DFT results

HfTi3Mn2(101) [P4/mmm], film thickness 5.7 Å by r2SCAN (remark: doubtful) → computed band gap 0.00 eV
LuWO4Cl [P-1], V_Lu^× defect, 42-atom host supercell, chemical potentials taken from the elemental phases by HSE06 (remark: doubtful: it includes the strain energy of another functional's geometry) → E_form 13.55 eV
CaCu2Si [P63/mmc] by HSE06 → computed band gap 0.00 eV
Ni2GeSi(010) [Pmc21], film thickness 5.6 Å by PBEsol → N(E) within ~0.2 eV of E_F 0.641 states/eV per atom
Cs2ZrCl4Br2(100) [C2/m], film thickness 12.8 Å by r2SCAN → electron affinity (EA) 2.74 eV
ScTiNi2(110) [P4/mmm], film thickness 6.4 Å by HSE06 → computed band gap 0.00 eV
ScMnSi(100) [P4/nmm], film thickness 3.7 Å by HSE06 → net magnetic moment μ 1.10 μB per atom
Ti3B4 [C2/m], Cd_Ti defect (7-fold site), sublattice concentration 1/15 by r2SCAN → unit-cell parameter a 4.465 Å, b lattice parameter 13.79 Å, cell length c 3.040 Å, average of the 7 shortest interatomic distances from the doping site 2.475 Å, per-atom volume change ΔV/V_0 1.123 %
RuPd5GeSi2 [Amm2] by r2SCAN → N(E) within ~0.4 eV of E_F 0.444 states/eV per atom
AlGa5PAs2Sb3 [Cm] by mBEEF (remark: doubtful: it includes the strain energy of another functional's geometry) → E_form -0.30 eV per atom
BaSrNCl [R3m] by PET-OMAD-S (machine-learned potential) → E_form -1.46 eV per atom
L10 VIr [P4/mmm], Sb substituting for Ir, 1 in 16 by PET-OMat-S (machine-learned potential) → substitutional energy 1.02 eV
CdI2 (cadmium diiodide), V_Cd^× defect in a sheet, 36 atoms per supercell by r2SCAN+D4 → electron affinity (EA) 6.68 eV
Mn6Co5Ge(010) [Cmmm], film thickness 18.1 Å by PBEsol → surface energy σ 2.78 J m-2
Pd4Te(010) [Fdd2], film thickness 6.6 Å by vdW-DF-cx → workfunction 4.46 eV
HgSnSe [P3m1], Ga_Sn defect, sublattice concentration 1/9 by r2SCAN → unit-cell parameter a 4.186 Å, cell length c 5.574 Å, average of the 6 shortest interatomic distances from the doping site 2.829 Å, per-atom volume change ΔV/V_0 -3.071 %